DFT results

[r²SCAN] Sr3BiO5 in Cc: enthalpy of formation = -2.39 eV per atom
[r2SCAN+rVV10] RbBC8 in P-62m: volume per atom = 13.8 Å³/atom
[r2SCAN+rVV10] Na15Nd12Bi7O36 in P1 (remark: 4f moments left out): magnetic moment = 0.00 μB per atom
[r2SCAN+rVV10] SiTeSe in R-3m: enthalpy of formation = -0.12 eV per atom
[r²SCAN] W2Be2C3 in R-3m: rigidity modulus = 279.3 GPa, Young's modulus = 651 GPa
[r²SCAN] (001)-oriented SrMn2SiAs surface in I4mm: surface energy σ = 0.84 J m⁻²
[r²SCAN] KLiMn5Cu2As5 in P4/nmm: compression modulus = 43 GPa
[PBEsol] NbVCo in P4122: crystallographic density Dx = 8.36 g/cm³, ΔE vs. competing phases = 27 meV/atom, electronic DOS g(EF) = 1.36 per eV per atom